{"compound": "wurtzite AlN alloyed with Sb at 16.7% of the cation sites", "system": "unstressed, disorder represented by a single Al40Sb8N48 quasirandom cell", "method": "r2SCAN+rVV10", "theoretical density [g/cm3]": 4.180, "effective polar phonon frequency perpendicular to c [cm^-1]": 460, "effective frequency of polar phonons polarized along c [cm^-1]": 433}
{"compound": "RuSi", "space_group": "Pm-3m", "system": "random vacancies on the Ru sublattice, defect-to-lattice-site ratio 11.8:100, corresponding to 24% of the ruthenium positions", "method": "DFT (PBEsol)", "calculated density [g/cm3]": 7.37, "volume change relative to the perfect crystal with the same number of lattice sites (uncertainty at least 0.5 percentage points) [%]": -4.1}
{"compound": "Ru2Al3", "space_group": "I4/mmm", "system": "anti-site disordering, long-range atomic order 0.00, ordered limit 1, random limit 0", "method": "DFT (PBEsol)", "remark": "the lattice partly rebuilt itself on relaxing; a cell changed shape, which a film might not allow", "calculated density [g/cm3]": 6.66, "volume change relative to the perfect crystal with the same number of lattice sites (uncertainty at least 0.5 percentage points) [%]": 4.7}
{"compound": "wurtzite GaN co-doped with Sr (12.5% of cation sites) and Ge (12.5% of cation sites)", "system": "unstressed, disorder represented by a single Ga36Sr6Ge6N48 quasirandom cell", "method": "r2SCAN+rVV10", "theoretical density [g/cm3]": 5.849, "effective polar phonon frequency perpendicular to c [cm^-1]": 490, "effective frequency of polar phonons polarized along c [cm^-1]": 472}
{"compound": "polar orthorhombic (Pca21) HfO2 with Si on 6.25% of the cation sites and uncompensated vacancies on 3.12% of the O sites", "system": "stress-free, one quasi-random Hf30Si2O62 cell", "method": "r2SCAN+rVV10", "theoretical density [g/cm3]": 10.229, "effective polar phonon wavenumber [cm^-1]": 308}
{"compound": "P42/nmc ZrO2 containing 6.25 cation% Mo and compensating cation vacancies on 3.12% of the cation sites", "system": "unstressed, disorder represented by a single Zr29Mo2O64 quasirandom cell", "method": "r2SCAN+rVV10", "remark": "the tetragonal cell is distorted, and is tetragonal only on average", "theoretical density [g/cm3]": 5.937, "effective polar phonon wavenumber [cm^-1]": 234}
{"compound": "P21/c monoclinic phase of Hf0.5Zr0.5O2 with Si dopants occupying 6.25% of cation sites", "system": "film constrained in plane to the (111) net of the polar phase, biaxially strained by -2%, own lowest-energy orientation, alloy modeled by one Hf15Zr15Si2O64 SQS", "method": "r2SCAN+rVV10", "remark": "the monoclinic phase is strongly distorted", "theoretical density [g/cm3]": 7.761, "effective polar phonon wavenumber [cm^-1]": 311}
{"compound": "wurtzite Al0.67Sc0.33N alloyed with Y at 16.7% of the cation sites", "system": "(0001) film, +1% biaxial strain, one Al24Sc16Y8N48 SQS", "method": "r2SCAN+rVV10", "theoretical density [g/cm3]": 3.772, "effective polar phonon frequency perpendicular to c [cm^-1]": 547, "effective frequency of polar phonons polarized along c [cm^-1]": 398}
{"compound": "Si-alloyed polar Pca2₁ HfO2 with Si on 6.25% of cation sites", "system": "(001) film, -1% biaxial strain, one Hf30Si2O64 SQS", "method": "r2SCAN+rVV10", "theoretical density [g/cm3]": 10.276, "effective polar phonon wavenumber [cm^-1]": 297}
{"compound": "solid BiCl3", "system": "molecular crystal, space group Pnma", "method": "rev-vdW-DF2", "remark": "the crystal's bond lengths may be wrong, to judge by measurements", "density ρ [g/cm3]": 5.014, "shortest unit-cell edge [Å]": 6.295, "intermediate unit cell dimension [Å]": 7.540, "longest unit-cell edge [Å]": 8.800, "lowest non-acoustic phonon frequency at the Gamma point [cm^-1]": 27}
{"compound": "W5Si3", "space_group": "I4/mcm", "system": "random vacancies on the W sublattice, defect-to-lattice-site ratio 6.2:100, corresponding to 10% of the tungsten positions", "method": "DFT (PBEsol)", "calculated density [g/cm3]": 13.7, "volume change relative to the perfect crystal with the same number of lattice sites (uncertainty at least 0.5 percentage points) [%]": -2.0}
{"compound": "Pca2₁ Hf0.5Zr0.5O2", "system": "(101) film, -1% biaxial strain, one Hf16Zr16O64 SQS", "method": "r2SCAN+rVV10", "theoretical density [g/cm3]": 8.368, "effective polar phonon wavenumber [cm^-1]": 318}
{"compound": "solid Rh(C5H4NO2)(CO)2 (C5H4NO2 has SMILES O=c1ccccn1[O-])", "system": "crystalline molecular solid, P21/c symmetry, primitive-cell Z = 4", "method": "rev-vdW-DF2", "density ρ [g/cm3]": 2.255, "lattice constant along the unique axis [Å]": 10.828}
{"compound": "monoclinic (P21/c) HfO2 with La on 6.25% of the cation sites and compensating vacancies on 1.56% of the O sites", "system": "clamped to the polar phase's (001) plane at +3% biaxial strain, in its own lowest orientation, one quasi-random Hf30La2O63 cell", "method": "r2SCAN+rVV10", "theoretical density [g/cm3]": 9.711, "effective polar phonon wavenumber [cm^-1]": 319}
{"compound": "polar orthorhombic (Pca21) Hf0.5Zr0.5O2 with Mg on 3.12% of the cation sites and compensating vacancies on 1.56% of the O sites", "system": "(001) film at 0% biaxial strain, one quasi-random Zr16Hf15MgO63 cell", "method": "r2SCAN+rVV10", "theoretical density [g/cm3]": 8.007, "effective polar phonon wavenumber [cm^-1]": 306}
{"compound": "wurtzite Al0.67Sc0.33N alloyed with Ga at 16.7% of the cation sites", "system": "(0001) film, -3% biaxial strain, one Al24Sc16Ga8N48 SQS", "method": "r2SCAN+rVV10", "theoretical density [g/cm3]": 3.955, "effective polar phonon frequency perpendicular to c [cm^-1]": 619, "effective frequency of polar phonons polarized along c [cm^-1]": 547}
{"compound": "wurtzite Al0.75Sc0.25N with Be on 2.08% of the cation sites and O on 2.08% of the anion sites", "system": "stress-free, one quasi-random Al35Sc12BeN47O cell", "method": "r2SCAN+rVV10", "theoretical density [g/cm3]": 3.350, "effective polar phonon frequency perpendicular to c [cm^-1]": 627, "effective frequency of polar phonons polarized along c [cm^-1]": 517}
{"compound": "vacancy-compensated Be-doped Hf0.5Zr0.5O2 (monoclinic, P21/c) with 3.12% Be on cation sites and 1.56% vacancies on O sites", "system": "film constrained in plane to the (001) net of the polar phase, biaxially strained by 0%, own lowest-energy orientation, alloy modeled by one Zr16Hf15BeO63 SQS", "method": "r2SCAN+rVV10", "theoretical density [g/cm3]": 7.776, "effective polar phonon wavenumber [cm^-1]": 350}
{"compound": "TiSi2", "space_group": "Fddd", "system": "randomly distributed substitutional Si on Ti sites, defect-to-lattice-site ratio 6.2:100, corresponding to 19% of the titanium positions", "method": "DFT (PBEsol)", "remark": "many defects may have changed form on relaxing", "calculated density [g/cm3]": 3.98, "volume change relative to the perfect crystal with the same number of lattice sites (uncertainty at least 0.5 percentage points) [%]": 1.4}
{"compound": "wurtzite AlN co-doped with Zn (25% of cation sites) and Si (25% of cation sites)", "system": "unstressed, disorder represented by a single Al24Zn12Si12N48 quasirandom cell", "method": "r2SCAN+rVV10", "theoretical density [g/cm3]": 4.068, "effective polar phonon frequency perpendicular to c [cm^-1]": 621, "effective frequency of polar phonons polarized along c [cm^-1]": 596}
{"compound": "m-HfO2 (P21/c)", "system": "epitaxially strained to the (101) plane of the polar phase at 0% biaxial strain, in its own lowest-energy orientation", "method": "r2SCAN+rVV10", "remark": "the monoclinic phase is strongly distorted", "theoretical density [g/cm3]": 9.873, "effective polar phonon wavenumber [cm^-1]": 81}
{"compound": "CoSi", "space_group": "P2_13", "system": "random vacancies on the Si sublattice, starting from ferromagnetic order, with defects on 24% of silicon positions, or 12.0 out of 100 sites in the crystal", "method": "DFT (PBEsol)", "calculated density [g/cm3]": 6.68, "volume change relative to the perfect crystal with the same number of lattice sites (uncertainty at least 0.5 percentage points) [%]": -5.5}
{"compound": "RuAl with an amorphous structure", "system": "quenched from the melt", "method": "DFT (PBEsol)", "remark": "one sample is partly crystalline; a learned potential made the glass", "mass density ρ [g/cm3]": 7.57, "volume change from the Pm-3m crystal with as many atoms (uncertain by 0.5 points or more) [%]": 6.5}
{"compound": "La,Ta-codoped polar orthorhombic ZrO2 (Pca2₁) with 3.12% La and 3.12% Ta on the cation sites", "system": "unstressed, disorder represented by a single Zr30LaTaO64 quasirandom cell", "method": "r2SCAN+rVV10", "theoretical density [g/cm3]": 6.192, "effective polar phonon wavenumber [cm^-1]": 298}
{"compound": "wurtzite ZnO alloyed with Ca at 25% of the cation sites", "system": "unstressed, disorder represented by a single Zn36Ca12O48 quasirandom cell", "method": "r2SCAN+rVV10", "theoretical density [g/cm3]": 4.872, "effective polar phonon frequency perpendicular to c [cm^-1]": 395, "effective frequency of polar phonons polarized along c [cm^-1]": 332}
{"compound": "solid Al2(C12H18N2O2)(Me)4 (C12H18N2O2 has SMILES CC([O-])=CC(C)=NCCN=C(C)C=C(C)[O-])", "system": "molecular crystal, space group P-1, Z = 1 in the primitive cell", "method": "rev-vdW-DF2", "density ρ [g/cm3]": 1.216, "lowest non-acoustic phonon frequency at the Gamma point [cm^-1]": 42}
{"compound": "Mo3Al", "space_group": "Pm-3n", "system": "randomly placed Mo atoms on Al sites, 3.1 per 100 lattice sites, or 12% of the Al sites", "method": "DFT (PBEsol)", "calculated density [g/cm3]": 9.02, "volume change relative to the perfect crystal with the same number of lattice sites (uncertainty at least 0.5 percentage points) [%]": 0.7}
{"compound": "solid Al2(C5H9O2)2(Et)4 (C5H9O2 has SMILES [O-]CC1CCCO1)", "system": "molecular crystal, space group P21/c, 4 formula units per primitive cell", "method": "rev-vdW-DF2", "density ρ [g/cm3]": 1.170, "lattice constant along the unique axis [Å]": 7.825}
{"compound": "HfO2:In (Pca2₁, 6.25% cation-site substitution, 1.56% of O sites vacant for charge balance)", "system": "(111) film, 0% biaxial strain, one Hf30In2O63 SQS", "method": "r2SCAN+rVV10", "theoretical density [g/cm3]": 10.269, "effective polar phonon wavenumber [cm^-1]": 308}
{"compound": "wurtzite AlN with Mg on 8.33% of the cation sites and Hf on 8.33% of the cation sites", "system": "(0001) film at -2% biaxial strain, one quasi-random Al40Mg4Hf4N48 cell", "method": "r2SCAN+rVV10", "theoretical density [g/cm3]": 4.180, "effective polar phonon frequency perpendicular to c [cm^-1]": 670, "effective frequency of polar phonons polarized along c [cm^-1]": 581}
{"compound": "wurtzite GaN co-doped with Mg (12.5% of cation sites) and Ge (12.5% of cation sites)", "system": "unstressed, disorder represented by a single Ga36Mg6Ge6N48 quasirandom cell", "method": "r2SCAN+rVV10", "theoretical density [g/cm3]": 5.694, "effective polar phonon frequency perpendicular to c [cm^-1]": 545, "effective frequency of polar phonons polarized along c [cm^-1]": 523}
{"compound": "Ga(CH3COCHCOCH3)3 in solid form", "system": "molecular solid, P21/c, 4 f.u. per primitive cell, assumed isostructural with the aluminum analogue", "method": "rev-vdW-DF2", "density ρ [g/cm3]": 1.515, "lattice constant along the unique axis [Å]": 7.422}